Computed values

According to RPBE-D3//r²SCAN+rVV10, MoCl5 on GaN(0001) with 75% of top Ga sites capped by OH and 25% by H2O (coverage 0.95 per nm², reacted: split into MoOCl4 (with O from the surface, unbound) and Cl (on Ga), 1 Mo-Cl bond opened) (remark: not checked against measurements; the slab has an unscreened polarization field; the surface is metastable, as it has a lower form; other products may be lower) has a reactive adsorption energy relative to the gas-phase molecule (negative = exothermic) of -2.14 eV.